{"compound": "Mo on the Sc site at the Σ5 (210)[001] symmetric tilt grain boundary of L1_2 Al3Sc", "system": "solute concentration per unit boundary area: 0.89 nm⁻²", "method": "DFT-r2SCAN", "smallest distance between an molybdenum atom and any aluminum atom [angstrom]": 2.65, "expansion normal to the boundary relative to the clean boundary [angstrom]": 0.02}